Calculated properties

Crystal	Symmetry	Case	Method	Remark	Result
gas-phase dissociative ionization e⁻ + Ti(NH2)2(NMe2)2 → Ti(NH2)(NMe2)2 + NH2⁺ + 2 e⁻	-	-	B2GP-PLYP-D3(BJ)//ωB97X-D3(BJ)	not checked against measurements	thermochemical threshold energy at 0 K 14.99 eV
N on O's site in amorphous InGaZnO4 (cooled at 3 K/ps)	-	mean over sites	HSE06 (relaxed in HSE06)	a learned potential made the glass; not checked against measurements, and a related check on crystals missed	transition level below conduction band (+1/0) 0.95 eV; transition level below conduction band (0/-1) 0.99 eV; transition level above valence band (+1/-1) 1.68 eV; transition level above valence band (+1/0) 1.70 eV; transition level above valence band (0/-1) 1.66 eV
gas-phase DEA channel Ru(C4H6)(CO)2 + e⁻ → Ru(C4H6)(CO)⁻ + CO	-	ligand: butadiene	B2GP-PLYP-D3(BJ)//ωB97X-D3(BJ)	not checked against measurements	thermochemical threshold energy at 0 K 1.08 eV
HfO2	Pca21	C on O's site next to C on O's site, in its lowest form at each charge	HSE06	the supercell may bias an open shell's anisotropy; not checked against measurements	transition level above the valence band top at a hydrostatic volume change of -1.5% (+2/+1) 3.378 eV; transition level above the valence band top at a hydrostatic volume change of +1.5% (+2/+1) 3.431 eV; transition level above the valence band top at -2% biaxial strain in the (001) plane (+2/+1) 3.409 eV; transition level above the valence band top at +2% biaxial strain in the (001) plane (+2/+1) 3.411 eV; transition level above the valence band top at -1% strain under uniaxial stress along [100] (+2/+1) 3.406 eV; transition level above the valence band top at +1% strain under uniaxial stress along [100] (+2/+1) 3.402 eV
W(110) (clean surface)	-	tetrakis(dimethylamido)hafnium adsorbed on a full inhibitor layer of butanoic acid (bound by nPrCOOH → C4H7O* + O* + ½ H2; 4.0 per nm²), 1.48 nm² supercell	rev-vdW-DF2//r2SCAN+rVV10	not checked against measurements	molecular adsorption energy (negative if bound) -0.78 eV
CFCOH* → CFCO* + H* on Cu(111)	-	-	RPBE//rev-vdW-DF2	not checked against measurements	reaction energy (each species adsorbed separately) 0.42 eV
a-InGaZnO (In:Ga:Zn = 3:1:1)	-	O atom (bonded to 4 In; 2.66 Å from the defect) at interstitial H (charge -1; as H on metal; nearest metals In at 1.8 Å, In at 2.2 Å, Ga at 2.6 Å, In at 2.8 Å and In at 3.4 Å)	LAK on r2SCAN geometries	such values missed their lab check; a learned potential made the glass; usually not the lowest form at this charge; includes a lasting rearrangement of the glass	quadrupole coupling C_Q of ¹⁷O 3.05 MHz
intermediate formed when Ni(CH2CHCH2)2 undergoes gas-phase ligand exchange with Al(CH3)3 to yield Ni(CH2CHCH2)(CH3) and Al(CH2CHCH2)(CH3)2	-	2S+1 = 1, both reactant-side and product-side bonds present	ωB97M-V//ωB97X-D3(BJ)	not checked against measurements	enthalpy at 298 K relative to the separated reactants -32.2 kJ/mol
bare Co(0001) slab	-	surface Co atom (bonded to 9 Co, and to Mo of the adsorbate; 0.2 Å below the adsorbate-free surface's top heavy atom) beside the adsorbed product of the step MoF6 → MoF5* + F*, at a coverage of 1.19/nm²	r2SCAN ΔSCF on r2SCAN+rVV10 geometries	its lab check passed, but had no case like this; the product may have lower forms; about the mean of a spin-split line	core-level Co 2p3/2 binding-energy shift (relative to the substrate's own line) -0.08 eV; initial-state part of the Co 2p3/2 shift (relative to the substrate's own line) 0.06 eV; final-state (screening) part of the Co 2p3/2 shift (relative to the substrate's own line) -0.14 eV
Ge(110) surface with all other surface sites capped by H	-	reaction B2H6(g) → BH3* + BH3(g) (dissociative adsorption) at two bonded surface atoms (bare Ge and bare Ge), 1.36 nm² surface cell	RPBE//r2SCAN+rVV10	r2SCAN+rVV10 missed its lab check on barriers; the products lie above the transition state; the saddle covers only part of the step	activation barrier (from the adsorbed state) 0.47 eV; transition-state energy (relative to the separated reactants) 0.66 eV; overall barrier (largest rise from any state to a later one, desorption included) 1.25 eV
gas-phase dissociative electron attachment e⁻ + InMe(NH2) → In(NH2) + CH3⁻	-	-	CCSD(T)//ωB97X-D3(BJ)	not checked against measurements	thermochemical threshold energy at 0 K 0.68 eV
solid Cu2(iPr-amd)2	-	molecular solid, space group: C2/c, formula units per primitive cell: 4	rev-vdW-DF2	-	density 1.414 g/cm³; lattice constant along the unique axis 11.080 Å; lowest optical phonon wavenumber at Γ 21 cm-1
gas-phase reaction In(NH2)(NMe2)2 → In(NH2)(NMe2) + NMe2	-	-	PBE0-D3(BJ)	-	In-N distance to the leaving ligand in the reactant 2.014 Å; total Wiberg-Mayer bond order to the leaving ligand 0.88; relaxed force constant of the bond that breaks 293 N/m; Bader charge on the leaving ligand in the reactant -0.54 e; electronic dissociation energy to unrelaxed fragments 236 kJ/mol
Si(100)-(2×1) with two H atoms per dimer, one at each end	-	C atom (in C3H6O2; bonded to 2 H and 2 C) of reacted EtCOOH (inserted into a surface Si-Si bond), at a coverage of 0.85/nm²	PBEsol ΔSCF on r2SCAN+rVV10 geometries	not checked against measurements; other products may be lower	core-level C 1s binding-energy shift (relative to C bonded to 2 H and 2 C in gaseous EtCOOH) -1.72 eV
Ru(0001) (clean surface)	-	reaction Ru(EtCp)2 → C14H17Ru* + H* (by C-H scission; Ru(EtCp)2 = bis(ethylcyclopentadienyl)ruthenium) at a full inhibitor layer of butanethiol (bound by BuSH → C4H9S* + ½ H2; 5.7 per nm²), 1.57 nm² supercell	optB88-vdW//r2SCAN+rVV10	not checked against measurements; a structure isn't fully relaxed; from a constrained structure, not a true saddle	transition-state energy (relative to the separated reactants) 4.60 eV; activation barrier (from the adsorbed state) 5.35 eV; shift of the transition-state energy by the inhibitor (inhibited less uninhibited surface, each at its best site) 6.28 eV
wurtzite GaN	P63mc	interstitial Co, charge +2, spin 3/2, about C3v symmetry, nucleus: Ga with 4 N at 1.84 to 2.09 Å and 1 Co at 2.33 Å, 2.33 Å from the atom with the most spin, mean of 3 alike	HSE06	the isotropic part lacks core polarization	isotropic ⁶⁹Ga hyperfine coupling a -15.3 MHz; axial ⁶⁹Ga hyperfine coupling b (A∥ = a + 2b) 0.54 MHz